Computed values

compound	symmetry	system	method	remark	step formation energy per length (extrapolated to an isolated step from terraces 4.5 to 15.4 Å wide) [meV/Å]
cubic Mo	Im-3m	step running along [0-11] that results from misorientation towards (100) on the (211) surface, not reconstructed, height of one monolayer	RPBE on rescaled PBEsol geometries	the same calculation in r2SCAN+rVV10 missed its lab check; depends on the convention for the terraces' area, here their perpendicular projection	94.4